With r2SCAN meta-GGA, we obtain for monoclinic molybdenum carbide Mo₄C (space group P2₁/c) a ρ_calc of 9.49 g/cm^3, a decomposition energy ΔE_d (compound minus competing phases) of 138 meV atom⁻¹, a cohesive energy (E_coh) of 5.97 eV per atom and an electronic DOS g(E_F) of 0.68 per eV per atom.